Computed values

- AlAs, defect pair of a Si dopant on an Al site and H in an interstitial position (Si_Al–H_i), charge 0, atom: Si with 1 H at 1.55 Å and 4 As at 2.39 to 2.84 Å, part of the defect: r2SCAN ΔSCF (remark: such values missed their lab check; one k-point can split like atoms by about 0.3 eV; the frozen core may make Si's shifts 10 to 20% too large) initial-state term of ΔEB(Si 2p) (reference: Si on the Al site, defect charge +1) -0.83 eV
- wurtzite ZnO co-doped with Li (8.33% of cation sites) and Al (8.33% of cation sites), stress-free, one quasi-random Zn40Li4Al4O48 cell, uniform polarization reversal through the layered hexagonal structure: r2SCAN+rVV10 transition-state cell volume normalized per cation site 21.93 Å^3, lattice parameter ratio c/a of the transition-state structure 1.323, calculated band gap (at the transition state) 1.50 eV
- RhCl(CO)* → RhCl* + CO* over RhSi(011) in the MnP structure type (b < a < c), Si-terminated, carrying 15.2 Si/nm², 1.58 nm² cell: harmonic transition-state theory on r2SCAN+rVV10//rev-vdW-DF2 (remark: the same calculation in rev-vdW-DF2 missed its lab check on clean surfaces' barriers; the surface itself rearranges; the barrier may be too high, as the path starts above the reactants' lowest state) log10 of the reverse rate constant in s⁻¹ at 300 °C, per site at unit coverages 8.3
- the aqueous cleavage of the Si-O bond of Si(NH2)2(OH)-OSiH3 (a cluster model of silicon oxynitride) by H2PO4⁻, 3 further explicit waters, etchant at 1 mol/L, associative path: LC-ωPBE-D3(BJ)/SMD//B3LYP-D4 (remark: this method missed its lab check; probably overstates the barrier, as another protonated group would leave first) Gibbs free energy barrier at 25 °C (largest rise from the reactants or any preceding minimum, including off-path minima) 62.5 kJ/mol, log10 of the Eyring rate constant per bond (s⁻¹) at 25 °C and 1 M etchant 1.8